DD-RSH-CAM with spin-orbit coupling gives Mg2PbI6 (P-3m1) a calculated DD-RSH-CAM direct–fundamental gap difference E_g,dir − E_g of 0.00 eV.